{"formula": "MnP-type NiSi", "sg": "Pnma", "xc": "r2SCAN meta-GGA", "density [g/cm³]": 6.06, "energy above competing phases [meV/atom]": -29, "cohesive energy [eV/atom]": 5.12, "states at Fermi level [per eV per atom]": 0.25, "experiment": "density 5.86 g/cm³ (B31 (MnP type))"}
{"formula": "BaCaV2O7", "sg": "Pnma", "xc": "r²SCAN+U", "density [g/cm³]": 3.91, "energy above competing phases [meV/atom]": 1}
{"formula": "Ti3TaGe2C2", "sg": "P3m1", "xc": "r2SCAN meta-GGA", "density [g/cm³]": 7.61, "energy above competing phases [meV/atom]": 6, "cohesive energy [eV/atom]": 6.43, "states at Fermi level [per eV per atom]": 0.40}
{"formula": "CeScSb", "sg": "I4/mmm", "xc": "r2SCAN meta-GGA", "density [g/cm³]": 6.00, "cohesive energy [eV/atom]": 4.50}
{"formula": "K2CdGeS4", "sg": "I-42m", "xc": "r2SCAN meta-GGA", "density [g/cm³]": 3.30, "energy above competing phases [meV/atom]": 10, "cohesive energy [eV/atom]": 3.33}
{"formula": "Ga5As3Te3", "sg": "Cm", "xc": "r²SCAN+rVV10", "density [g/cm³]": 5.55, "energy above competing phases [meV/atom]": 26, "cohesive energy [eV/atom]": 3.28}
{"formula": "Ti4Al2CO", "sg": "Pmma", "xc": "r2SCAN meta-GGA", "density [g/cm³]": 4.27, "energy above competing phases [meV/atom]": 8, "cohesive energy [eV/atom]": 5.77, "states at Fermi level [per eV per atom]": 0.46}
{"formula": "Ba3Rh(CN)3", "sg": "P63/m", "xc": "r2SCAN meta-GGA", "density [g/cm³]": 4.55, "energy above competing phases [meV/atom]": -94, "cohesive energy [eV/atom]": 5.61}
{"formula": "La2ZnO4", "sg": "Cmce", "xc": "r²SCAN+rVV10", "density [g/cm³]": 6.96, "energy above competing phases [meV/atom]": 43, "cohesive energy [eV/atom]": 6.18}
{"formula": "LaCrO4Cl", "sg": "P2_1/c", "xc": "r²SCAN+U", "density [g/cm³]": 4.08, "energy above competing phases [meV/atom]": 14}
{"formula": "ordered Cd0.5Zn0.5SnSb2", "sg": "I-4", "xc": "r²SCAN+rVV10", "density [g/cm³]": 5.73, "energy above competing phases [meV/atom]": 4, "cohesive energy [eV/atom]": 2.70}
{"formula": "Sc2BC2", "sg": "I4/mmm", "xc": "r2SCAN meta-GGA", "density [g/cm³]": 3.50, "energy above competing phases [meV/atom]": -21, "cohesive energy [eV/atom]": 6.60, "states at Fermi level [per eV per atom]": 0.35}
{"formula": "Nd5Mg", "sg": "R32", "xc": "r²SCAN+rVV10", "density [g/cm³]": 6.35, "energy above competing phases [meV/atom]": 24, "states at Fermi level [per eV per atom]": 0.85}
{"formula": "VRh2", "sg": "Cmcm", "xc": "r2SCAN meta-GGA", "density [g/cm³]": 10.47, "energy above competing phases [meV/atom]": 72, "cohesive energy [eV/atom]": 5.54, "states at Fermi level [per eV per atom]": 0.66}
{"formula": "ZnAlAsSe", "sg": "Cc", "xc": "r²SCAN+rVV10", "density [g/cm³]": 4.52, "energy above competing phases [meV/atom]": 31, "cohesive energy [eV/atom]": 3.48}
{"formula": "Cu2CdSiTe2Se2", "sg": "Fmm2", "xc": "r²SCAN+rVV10", "density [g/cm³]": 5.70, "energy above competing phases [meV/atom]": 31, "cohesive energy [eV/atom]": 3.40}